## ScTiZr₆ [P-6m2]
PET-OMat-S (machine-learned potential) results
elastic stiffness c44: 34.63 GPa
ν_VRH: 0.291
aggregate compressional wave velocity V_P: 4.938 km s⁻¹
v_t (polycrystal): 2.682 km s⁻¹
θ_D from elastic constants: 315.1 K